{"compound": "gaseous Li(O2CH)", "system": "name: (formato)lithium", "method": "binary-encounter-Bethe (BEB) theory on G0W0 levels//ωB97X-D3(BJ)", "remark": "not checked against measurements", "electron-impact ionisation rate coefficient for Maxwellian electrons at kT = 2 eV [m³/s]": 1.5e-16, "electron-impact ionisation rate coefficient for Maxwellian electrons at kT = 3 eV [m³/s]": 1.3e-15, "electron-impact ionisation rate coefficient for Maxwellian electrons at kT = 5 eV [m³/s]": 8.6e-15, "electron-impact ionisation rate coefficient for Maxwellian electrons at kT = 10 eV [m³/s]": 4.5e-14}